Computed values

| compound | space group | system | experiment | theory | remark | result |
|---|---|---|---|---|---|---|
| Ca1 Ge1 O3(130) surface | Cmcm | - | - | band alignment in G0W0 (on r2SCAN's bands) | - | ionization energy (G0W0) 6.51 eV; G0W0 electron affinity of the most stable surface 1.18 eV |
| Bi1 Na1 O2(010) surface | C2/c | - | - | band alignment in G0W0 (on r2SCAN's bands) | - | ionization energy (G0W0) 5.05 eV; electron affinity from one-shot GW 2.65 eV; G0W0 driving force for photocatalytic hydrogen evolution at pH 7 1.37 eV; OER overpotential χ(O₂) supplied by the G₀W₀ valence band edge at pH 7 -0.21 eV; lower of the G0W0 driving forces for HER and OER on the most stable facet at pH 7 -0.21 eV |
| Lu2 S1 Se2(011) surface | Immm | - | - | band alignment in G0W0 (on r2SCAN's bands) | - | ionization energy (G0W0) 6.70 eV; G0W0 electron affinity of the most stable surface 4.48 eV |
| monoclinic Y2O3 | C2/m | (010) surface | Y2O3 (Ia-3): electron affinity = 1.84 eV | band alignment in G0W0 (on r2SCAN's bands) | - | ionization energy (G0W0) 6.23 eV; electron affinity from one-shot GW -0.03 eV |
| Ba2 Bi2 O5(100) surface | P21/c | - | - | band alignment in G0W0 (on r2SCAN's bands) | - | ionization energy (G0W0) 5.78 eV; electron affinity from one-shot GW 2.57 eV; G0W0 valence band offset (hole barrier) from GaAs at the most stable surface 0.05 eV; G0W0 barrier min(Φe, Φh) for injection from GaAs 0.05 eV; G₀W₀ CBO vs. GaAs at the lowest-energy facet 1.60 eV |
| In1 S1 Se1(100) surface | P21/c | - | - | band alignment in G0W0 (on r2SCAN's bands) | - | ionization energy (G0W0) 6.42 eV; G0W0 electron affinity of the most stable surface 4.76 eV |
| Sr2CaZr3O9 | P4/mmm | (001) surface | - | band alignment in G0W0 (on r2SCAN's bands) | a learned potential puts a cut that couldn't be used 0.48 J/m² lower; the crystal distorts in a learned potential | ionization energy (G0W0) 6.08 eV; G0W0 electron affinity of the most stable surface 0.50 eV |
| scheelite-type CaMoO4 | I41/a | (001) surface | - | band alignment in G0W0 (on r2SCAN's bands) | - | ionization energy (G0W0) 8.86 eV; G0W0 electron affinity of the most stable surface 3.18 eV |
| rhombohedral Al4C3 | R-3m | (0001) surface | - | band alignment in G0W0 (on r2SCAN's bands) | - | ionization energy (G0W0) 4.99 eV; electron affinity from one-shot GW 2.59 eV |
| CdC4N2H14Br4(001) surface | P21/c | - | - | band alignment in G0W0 (on r2SCAN's bands) | - | ionization energy (G0W0) 8.23 eV; G0W0 electron affinity of the most stable surface 3.19 eV |
| Ge1 Na1 Nb1 O5(100) surface | P21/c | - | - | band alignment in G0W0 (on r2SCAN's bands) | about 1.5 eV less on a face of like energy | ionization energy (G0W0) 10.78 eV; G0W0 electron affinity of the most stable surface 5.20 eV |
| SrAl2O4 | P21 | (001) surface, atoms: as cut | - | band alignment in G0W0 (on r2SCAN's bands) | from the mean of two faces 1.7 eV apart | ionization energy (G0W0) 7.14 eV; electron affinity from one-shot GW -0.25 eV |